formula	space group	method	remark	3D percolation barrier for vacancy-mediated O migration [eV]
ZnGa2GeO6	R3	r²SCAN (on a learned potential's structures, which DFT didn't relax again where its forces were small, with any size correction from that potential's own relaxations)	-	1.66
ferroelectric perovskite CdTiO3	Pna21, no. 33	r²SCAN+rVV10 (on a learned potential's structures, which DFT didn't relax again where its forces were small, with any size correction from that potential's own relaxations)	here with no correction for the supercell's size	0.42